First-principles data

r²SCAN run on Ti4Fe8GeSi3 (R-3m) finished: principal component of the electric field gradient at the germanium site = 1.01 ×10²¹ V/m², Ge quadrupolar asymmetry parameter η_Q = 0.00, Ge quadrupolar coupling constant C_Q (absolute value) = 4.81 MHz, highest-frequency Ge NQR line = 0.801 MHz
r2SCAN+U run on TlMnF6 (P-1) finished: principal component of the electric field gradient at the thallium site = -25.1 ×10²¹ V/m², Tl quadrupolar asymmetry parameter η_Q = 0.10, principal component of the electric field gradient at the manganese site = -6.34 ×10²¹ V/m², Mn quadrupolar asymmetry parameter η_Q = 0.09, Mn quadrupolar coupling constant C_Q (absolute value) = 50.6 MHz, highest-frequency Mn NQR line = 15.2 MHz
r²SCAN run on Co2PtSn4 (R-3m) finished: principal component of the electric field gradient at the cobalt site = -3.51 ×10²¹ V/m², Co quadrupolar asymmetry parameter η_Q = 0.36, Co quadrupolar coupling constant C_Q (absolute value) = 35.7 MHz, highest-frequency Co NQR line = 7.55 MHz
r²SCAN run on Au6Zn5Al (C2/m, no. 12) finished: principal component of the electric field gradient at the aluminum site = -0.27 ×10²¹ V/m², Al quadrupolar asymmetry parameter η_Q = 0.80, Al quadrupolar coupling constant C_Q (absolute value) = 0.968 MHz, highest-frequency Al NQR line = 0.264 MHz
r²SCAN run on NiCu (R-3m, no. 166) finished: principal component of the electric field gradient at the nickel site = -1.73 ×10²¹ V/m², Ni quadrupolar asymmetry parameter η_Q = 0.00, Ni quadrupolar coupling constant C_Q (absolute value) = 6.77 MHz, highest-frequency Ni NQR line = 3.39 MHz, principal component of the electric field gradient at the copper site = -0.18 ×10²¹ V/m², Cu quadrupolar asymmetry parameter η_Q = 0.00
r²SCAN run on Sc2Ge2O7 (Fd-3m) finished: principal component of the electric field gradient at the scandium site = -4.80 ×10²¹ V/m², Sc quadrupolar asymmetry parameter η_Q = 0.00, Sc quadrupolar coupling constant C_Q (absolute value) = 25.5 MHz, highest-frequency Sc NQR line = 5.47 MHz, principal component of the electric field gradient at the germanium site = 2.93 ×10²¹ V/m², Ge quadrupolar asymmetry parameter η_Q = 0.00
r2SCAN+U run on Y2CrTiO6 (P21/c, no. 14) finished: principal component of the electric field gradient at the titanium site = 6.42 ×10²¹ V/m², Ti quadrupolar asymmetry parameter η_Q = 0.69, Ti quadrupolar coupling constant C_Q (absolute value) = 38.3 MHz, highest-frequency Ti NQR line = 7.80 MHz
r2SCAN+rVV10 run on Ca2P2Se6 (R-3) finished: principal component of the electric field gradient at the selenium site = 47.3 ×10²¹ V/m², Se quadrupolar asymmetry parameter η_Q = 0.07